Computed values

* Te4Se5 in P1: r2SCAN+rVV10 energy of formation -0.01 eV/atom
* CdAl₂SnN₄ in Pc, No. 7: r²SCAN net moment 0.00 μB/atom
* FeNiSn in F4̄3m, No. 216: r²SCAN largest atomic moment 3.32 μB, magnetisation 0.91 T, size of the spin polarisation at Fermi level 24 %, lead of parallel spins over the best other order 26 meV per magnetic atom
* Pa₂RuSi₃ in P6/mmm, No. 191: r²SCAN volume 18.7 Å³/atom
* PdBrCl in I4̄, No. 82: r2SCAN+rVV10 volume 23.7 Å³/atom
* Cs₂BeMn₂Se₄ in P4₂/nnm, No. 134: HSE computed least direct gap 3.49 eV
* Pt₂CuAl in P4/mmm, No. 123: r²SCAN volume 13.8 Å³/atom
* CuAs₂P₂Br in P1̄, No. 2: HSE computed band gap 1.11 eV
* Gd₂NiZn₃ in Pmc2₁, No. 26: GGA-PBE net moment 0.00 μB/atom
* BaThI₆ in R3̄, No. 148: r²SCAN computed band gap 3.50 eV
* Ni₆B₂P in P6̄2m, No. 189: r²SCAN energy of formation -0.31 eV/atom
* tetragonal LiBO₂: rev-vdW-DF2 density 2.86 g/cm³, energy above competing phases -31 meV/atom; vs observed: LiBO2 (P21/c): density = 2.18 g/cm³
* MnRhPdIn in I4̄m2, No. 119: r2SCAN+rVV10 energy of formation -0.56 eV/atom
* CrTiCl₂F₄ in C2/c, No. 15: r2SCAN+U net moment 0.00 μB/atom
* Ta₃Co₂Be in Fd3̄m, No. 227: r²SCAN largest atomic moment 0.98 μB, magnetisation 0.00 T, size of the spin polarisation at Fermi level 0.0 %, lead of parallel spins over the best other order -5 meV per magnetic atom
* Tl₂AgSbTe₄ in I4̄2m, No. 121: HSE computed least direct gap 0.32 eV